crystal  symmetry  system  method  remark  result
cubic CaF₂  -  chromium interstitial (Crᵢ)  r²SCAN with HSE06 band edges  a lower state may be missing; less sure for a partly filled d or f shell; an unsure finite-size correction; the host's gap may be too narrow  (3+/2+) CTL above the VBM 3.33 eV; (3+/2+) CTL below the CBM 6.11 eV; (2+/+) CTL above the VBM 5.72 eV; (2+/+) CTL below the CBM 3.73 eV
rutile O₂Sn  P4₂/mnm  gold atom occupying a tin lattice site (AuSn), in its lowest form at each charge  hybrid DFT (HSE06)  the spin is unsure; not checked against measurements  acceptor ionization energy (0/-) 2.57 eV; ∂(ε(0/-1) − E_VBM)/∂P 37 meV/GPa; linear pressure coefficient of E_CBM − ε(0/-1) 19 meV/GPa
GaInO₄Zn  P2/m  hafnium atom occupying an indium lattice site neighboring a tungsten atom occupying an indium lattice site (HfIn–WIn), with its cations ordered, on the In site with 6 O neighbours at a mean 2.19 Å and the In site with 6 O neighbours at a mean 2.19 Å, net spin 1 μB at charge +3 and 2 μB at charge +2, in a metastable form at charge +3  DFT (r2SCAN)  the pair isn't bound at some charges; this method missed its lab check  (3+/2+) CTL above the VBM 1.45 eV; (3+/2+) CTL below the CBM 0.34 eV
4H-CSi  P6₃mc  silicon-on-carbon antisite defect neighboring the fluorine interstitial (Si_C–Fᵢ), on the quasi-cubic site of C, net spin 1 μB at charge +2 and 0 μB at charge +1, in a metastable form at charge +2  hybrid DFT (HSE06)  one charge is never the lowest (negative U)  (2+/+) CTL above the VBM 0.10 eV; (2+/+) CTL below the CBM 3.04 eV
monoclinic ZrO2  P21/c  Mg on Zr's site next to N on O's site, in its lowest form at each charge  DD-r²SCAN  its two charges lie on unlike sites or axes; not checked against measurements  (+/0) CTL above the VBM 2.55 eV; ∂(ε(+1/0) − E_VBM)/∂P -5 meV/GPa; linear pressure coefficient of E_CBM − ε(+1/0) 6 meV/GPa
Ga atom dissolved interstitially in amorphous ZrO₂  -  mean over cells' lowest sites  r²SCAN+rVV10 on r²SCAN geometries  not checked against measurements; a learned potential made the glass; a charge between them is left out, as it didn't stay on the guest  (3+/+) CTL above the VBM 3.06 eV
ordered Hf₀.₅Zr₀.₅O₂  Pc  carbon atom occupying an oxygen lattice site (CO), on the O site with 1 Hf + 2 Zr neighbours at a mean 2.11 Å, net spin 0 μB at charge 0 and 1 μB at charge -1, in a metastable form at charge -1  DFT (r2SCAN)  one charge is never the lowest (negative U); this method missed its lab check  acceptor ionization energy (0/-) 2.16 eV; (0/-) CTL below the CBM 2.30 eV
ordered In₀.₁₂₅Al₀.₈₇₅N  Cm  palladium atom occupying an indium lattice site (PdIn), an ordered alloy  G₀W₀@r²SCAN + r²SCAN relaxation energies  less sure for a partly filled d or f shell; a charge may not be stable; an unsure finite-size correction; the host's gap may be too narrow; not converged with the cell's size; not checked against measurements  (2-/3-) CTL above the VBM 4.58 eV
Dy2O3  Ia-3  Cu on Dy's site, on the 8a site with 6 O neighbours at a mean 2.28 Å  hybrid DFT (HSE06)  less sure for a partly filled d or f shell; a charge may not be stable; the carriers may be the host's own; the host's gap may be too narrow; this method missed its lab check  (2+/+) CTL above the VBM 0.33 eV; (2+/+) CTL below the CBM 5.14 eV
β-Ga2O3  C2/m  Bi on Ga's site, on the Ga site with 6 O neighbours at a mean 2.00 Å, net spin 1 μB at charge +1 and 0 μB at charge 0  hybrid DFT (HSE06)  -  (+/0) CTL above the VBM 2.09 eV; donor ionization energy (+/0) 2.12 eV
diamond-cubic Ge  -  substitutional indium atom neighboring a substitutional sulfur atom (InGe–SGe), in its lowest form at each charge  DFT (r2SCAN)  -  (+/0) CTL above the VBM 0.23 eV; ∂(ε(+1/0) − E_VBM)/∂P 19 meV/GPa; linear pressure coefficient of E_CBM − ε(+1/0) 28 meV/GPa
theta-Al₂O₃  C2/m  aluminum vacancy (VAl), on the Al site with 4 O neighbours at a mean 1.77 Å, net spin 3 μB at charge 0 and 2 μB at charge -1  HISS  the spin is unsure; this method missed its lab check  acceptor ionization energy (0/-) 1.65 eV; (0/-) CTL below the CBM 6.19 eV
O₆Pb₂TiZr  R3m  palladium interstitial (Pdᵢ)  DD-RSH-CAM  a lower state may be missing; less sure for a partly filled d or f shell; this method missed its lab check  (4+/3+) CTL above the VBM 0.92 eV; (4+/3+) CTL below the CBM 3.50 eV; (3+/2+) CTL above the VBM 1.23 eV; (3+/2+) CTL below the CBM 3.19 eV; (2+/+) CTL above the VBM 2.34 eV; (2+/+) CTL below the CBM 2.08 eV
m-HfO₂  -  lutetium atom occupying a hafnium lattice site neighboring an oxygen vacancy (LuHf–VO), on the O site with 3 Hf neighbours at a mean 2.08 Å, net spin 1 μB at charge 0 and 0 μB at charge -1  hybrid DFT (HSE06)  -  acceptor ionization energy (0/-) 4.54 eV; (0/-) CTL below the CBM 1.18 eV
α-quartz O₂Si  -  carbon atom occupying an oxygen lattice site neighboring the copper interstitial (C_O–Cuᵢ), net spin 1 μB at charge -2 and 0 μB at charge -3, in a metastable form at charge -3  hybrid DFT (HSE06)  one charge is never the lowest (negative U); an unsure charge correction  (2-/3-) CTL above the VBM 7.10 eV; (2-/3-) CTL below the CBM 0.72 eV
bixbyite In2O3  Ia-3  Te on O's site, net spin 1 μB at charge +5 and 0 μB at charge +4  HISS  one charge is never the lowest (negative U); it has rearranged away from the named sites; an unsure charge correction; this method missed its lab check  (5+/4+) CTL above the VBM 0.96 eV; (5+/4+) CTL below the CBM 2.59 eV
BiSbTe₃  P2/m  niobium atom occupying a bismuth lattice site (NbBi), an ordered alloy  r²SCAN+rVV10 with HSE06 band edges  an unsure finite-size correction; spin-orbit coupling matters here, and is left out; less sure for a partly filled d or f shell; a charge may not be stable; this method missed its lab check  (2+/+) CTL above the VBM 0.20 eV; (2+/+) CTL below the CBM 0.40 eV; (+/0) CTL above the VBM 0.33 eV; donor ionization energy (+/0) 0.28 eV; acceptor ionization energy (0/-) 0.51 eV; (0/-) CTL below the CBM 0.10 eV
Al4Sb3As  P-43m  interstitial Cl, an ordered alloy  r²SCAN+rVV10 with HSE06 band edges  a lower state may be missing; spin-orbit coupling matters here, and is left out  (+/-) CTL above the VBM 0.56 eV; (+/-) CTL below the CBM 0.87 eV
wurtzite AlN  P63mc  Be on Al's site next to Si on Al's site, in its lowest form at each charge  DD-r²SCAN  its two charges lie on unlike sites or axes; not checked against measurements  (+/0) CTL above the VBM 0.98 eV; ∂(ε(+1/0) − E_VBM)/∂P -17 meV/GPa; linear pressure coefficient of E_CBM − ε(+1/0) 61 meV/GPa
ordered Ga₀.₂₅Al₀.₇₅P  P4̄3m  cadmium atom occupying an aluminum lattice site (CdAl), an ordered alloy  G₀W₀@r²SCAN + r²SCAN relaxation energies  not converged with the cell's size; not checked against measurements  acceptor ionization energy (0/-) 0.28 eV
zincite (OZn)  -  silver atom occupying a zinc lattice site neighboring a zinc vacancy (AgZn–VZn), net spin 1 μB at charge -2 and 0 μB at charge -3  HISS  the pair isn't bound at some charges; an unsure charge correction; this method missed its lab check  (2-/3-) CTL above the VBM 2.73 eV; (2-/3-) CTL below the CBM 0.73 eV
MgZnO2  Pmc21  Co on Mg's site, an ordered alloy  r²SCAN with HSE06 band edges  less sure for a partly filled d or f shell; the host's gap may be too narrow; this method missed its lab check  (2+/+) CTL above the VBM 0.58 eV; (2+/+) CTL below the CBM 3.29 eV; (+/0) CTL above the VBM 1.96 eV; donor ionization energy (+/0) 1.91 eV
Si-I  -  substitutional bismuth atom neighboring the carbon interstitial (Bi_Si–Cᵢ), net spin 1 μB at charge 0 and 0 μB at charge -1  DD-r²SCAN  -  acceptor ionization energy (0/-) 0.80 eV; (0/-) CTL below the CBM 0.35 eV
ordered Mg₀.₁₂₅Zn₀.₈₇₅Se  F4̄3m  antimony atom occupying a magnesium lattice site (SbMg), an ordered alloy  hybrid DFT (HSE06)  a charge may not be stable; the host's gap may be too narrow  (3+/2+) CTL above the VBM 0.05 eV; (3+/2+) CTL below the CBM 2.44 eV